Simulation summary

gas-phase dissociative ionization e⁻ + AsMe2(OtBu) → AsMe2 + OtBu⁺ (rearranged) + 2 e⁻ by CCSD(T)//ωB97X-D3(BJ) (remark: not checked against measurements) => 0 K thermochemical limit for the reaction 9.16 eV
gas-phase dissociative ionization e⁻ + Zr(NHtBu)(OMe)3 → Zr(OMe)3⁺ + NHtBu + 2 e⁻ by PBE0-D3(BJ)//ωB97X-D3(BJ) (remark: not checked against measurements) => 0 K thermochemical limit for the reaction 9.74 eV
gas-phase dissociative ionization e⁻ + TiCl2(OMe)2 → TiCl2(OMe) + OCH3⁺ (rearranged) + 2 e⁻ by CCSD(T)//ωB97X-D3(BJ) (remark: not checked against measurements; some of this molecule's thresholds have a large triples correction) => 0 K thermochemical limit for the reaction 11.38 eV
gas-phase dissociative electron attachment e⁻ + Zr(GeH3)(NMe2)3 → Zr(GeH3)(NMe2)2 + NMe2⁻ by ωB97M-V//ωB97X-D3(BJ) (remark: not checked against measurements) => 0 K thermochemical limit for the reaction 3.57 eV
gas-phase dissociative ionization e⁻ + Zr(OMe)4(SMe2) → Zr(OMe)4 + Me2S⁺ + 2 e⁻ by r2SCAN-D4//ωB97X-D3(BJ) (remark: not checked against measurements) => 0 K thermochemical limit for the reaction 8.79 eV
gas-phase ion-pair formation e⁻ + BCl2(StBu) → BCl(StBu)⁺ + Cl⁻ + e⁻ by CCSD(T)//ωB97X-D3(BJ) (remark: not checked against measurements) => 0 K thermochemical limit for the reaction 7.88 eV
the gas-phase dissociative electron attachment e⁻ + NbF4(OiPr) → NbF3(OiPr)⁻ + F by B2GP-PLYP-D3(BJ)//ωB97X-D3(BJ) (remark: not checked against measurements) => 0 K thermochemical limit for the reaction 4.30 eV
the gas-phase dissociative ionization e⁻ + Fe(CO)3(thf) → Fe(CO)2(thf) + CO⁺ + 2 e⁻, thf: tetrahydrofuran by r2SCAN-D4//ωB97X-D3(BJ) (remark: not checked against measurements) => 0 K thermochemical limit for the reaction 15.59 eV
gas-phase ion-pair formation e⁻ + Nb(SiMe3)F4 → NbF4⁻ + SiMe3⁺ + e⁻ by r2SCAN-D4//ωB97X-D3(BJ) (remark: not checked against measurements) => 0 K thermochemical limit for the reaction 6.97 eV
gas-phase ionizing electron–SbH2(NiPr2) collision yielding SbH2 + NiPr2⁺ + 2e (fragment ion rearranged) by CCSD(T)//ωB97X-D3(BJ) (remark: not checked against measurements) => 0 K thermochemical limit for the reaction 6.67 eV
gas-phase ion-pair formation e⁻ + AsCl2(OiPr) → AsCl(OiPr)⁺ + Cl⁻ + e⁻ by B2GP-PLYP-D3(BJ)//ωB97X-D3(BJ) (remark: not checked against measurements) => 0 K thermochemical limit for the reaction 7.28 eV
the gas-phase dissociative ionization e⁻ + Hf(OMe)3(OSiMe3) → Hf(OMe)3⁺ + OSiMe3 + 2 e⁻ by B2GP-PLYP-D3(BJ)//ωB97X-D3(BJ) (remark: not checked against measurements) => 0 K thermochemical limit for the reaction 12.01 eV
the gas-phase dissociative electron attachment e⁻ + Sn(OMe)4 → Sn(OMe)3 + OCH3⁻ by CCSD(T)//ωB97X-D3(BJ) (remark: not checked against measurements) => 0 K thermochemical limit for the reaction 1.73 eV
gas-phase ion-pair formation e⁻ + Mo(CO)5(SMe2) → Mo(CO)4(SMe2)⁻ + CO⁺ + e⁻ by B2GP-PLYP-D3(BJ)//ωB97X-D3(BJ) (remark: not checked against measurements) => 0 K thermochemical limit for the reaction 14.39 eV
gas-phase ion-pair formation e⁻ + Nb(SiMe3)Cl4 → NbCl4⁻ + SiMe3⁺ + e⁻ by ωB97M-V//ωB97X-D3(BJ) (remark: not checked against measurements) => 0 K thermochemical limit for the reaction 4.97 eV
the gas-phase dissociative ionization e⁻ + Y(NH2)(NMe2)2 → Y(NMe2)2⁺ + NH2 + 2 e⁻ by r2SCAN-D4//ωB97X-D3(BJ) (remark: not checked against measurements) => 0 K thermochemical limit for the reaction 9.06 eV
gas-phase dissociative ionization e⁻ + MoCl4(thf)2 → MoCl3(thf)2 + Cl⁺ + 2 e⁻, thf: tetrahydrofuran by r2SCAN-D4//ωB97X-D3(BJ) (remark: not checked against measurements) => 0 K thermochemical limit for the reaction 16.21 eV
the gas-phase ion-pair formation e⁻ + Ta(NtBu)(NMe2)2 → Ta(NtBu)(NMe2)⁻ + NMe2⁺ (rearranged) + e⁻ by ωB97M-V//ωB97X-D3(BJ) (remark: not checked against measurements) => 0 K thermochemical limit for the reaction 9.02 eV
gas-phase dissociative electron attachment e⁻ + VCp(OH) → V(OH)⁻ + Cp by r2SCAN-D4//ωB97X-D3(BJ) (remark: not checked against measurements) => 0 K thermochemical limit for the reaction 3.94 eV
gas-phase reaction e⁻ + MoCl5·THF → [MoCl4·THF]⁺ + Cl + 2 e⁻, thf: tetrahydrofuran by ωB97M-V//ωB97X-D3(BJ) (remark: not checked against measurements) => 0 K thermochemical limit for the reaction 9.81 eV
gas-phase dissociative ionization e⁻ + Se(NEt2)(OH) → Se(OH) + NEt2⁺ (rearranged) + 2 e⁻ by B2GP-PLYP-D3(BJ)//ωB97X-D3(BJ) (remark: not checked against measurements) => 0 K thermochemical limit for the reaction 7.30 eV
gas-phase ion-pair formation e⁻ + W(CO)4(thf) → W(CO)3(thf)⁻ + CO⁺ + e⁻, thf: tetrahydrofuran by ωB97M-V//ωB97X-D3(BJ) (remark: not checked against measurements) => 0 K thermochemical limit for the reaction 15.23 eV
the gas-phase dissociative ionization e⁻ + WCl5(py) → WCl4(py) + Cl⁺ + 2 e⁻, py: pyridine by ωB97M-V//ωB97X-D3(BJ) (remark: not checked against measurements) => 0 K thermochemical limit for the reaction 15.61 eV
gas-phase dissociative ionization e⁻ + AsMe2Ph → AsMe2⁺ + Ph + 2 e⁻ by CCSD(T)//ωB97X-D3(BJ) (remark: not checked against measurements) => 0 K thermochemical limit for the reaction 11.13 eV
the gas-phase dissociative ionization e⁻ + ScEt2(OH) → ScEt2 + OH⁺ + 2 e⁻ by ωB97M-V//ωB97X-D3(BJ) (remark: not checked against measurements) => 0 K thermochemical limit for the reaction 18.66 eV
gas-phase dissociative electron attachment e⁻ + NbCl4(OSiMe3) → NbCl4 + OSiMe3⁻ by r2SCAN-D4//ωB97X-D3(BJ) (remark: not checked against measurements) => 0 K thermochemical limit for the reaction 1.30 eV
gas-phase ion-pair formation e⁻ + Hf(NiPr2)(OMe)3 → Hf(OMe)3⁻ + NiPr2⁺ (rearranged) + e⁻ by r2SCAN-D4//ωB97X-D3(BJ) (remark: not checked against measurements) => 0 K thermochemical limit for the reaction 8.22 eV
the gas-phase dissociative ionization e⁻ + NbPhF4 → NbPhF3 + F⁺ + 2 e⁻ by r2SCAN-D4//ωB97X-D3(BJ) (remark: not checked against measurements) => 0 K thermochemical limit for the reaction 23.08 eV
gas-phase ion-pair formation e⁻ + Pt(vtms)(CO)2 → Pt(vtms)(CO)⁻ + CO⁺ + e⁻, vtms: vinyltrimethylsilane by ωB97M-V//ωB97X-D3(BJ) (remark: not checked against measurements) => 0 K thermochemical limit for the reaction 14.63 eV
the gas-phase dissociative ionization e⁻ + WHEt5 → WEt5 + H⁺ + 2 e⁻ by ωB97M-V//ωB97X-D3(BJ) (remark: not checked against measurements) => 0 K thermochemical limit for the reaction 15.59 eV
gas-phase dissociative ionization e⁻ + NbF4(NHtBu) → NbF4 + NHtBu⁺ (rearranged) + 2 e⁻ by PBE0-D3(BJ)//ωB97X-D3(BJ) (remark: not checked against measurements) => 0 K thermochemical limit for the reaction 8.17 eV
gas-phase ion-pair formation e⁻ + Sc(tBu)Cl2 → Sc(tBu)Cl⁺ + Cl⁻ + e⁻ by PBE0-D3(BJ)//ωB97X-D3(BJ) (remark: not checked against measurements) => 0 K thermochemical limit for the reaction 7.51 eV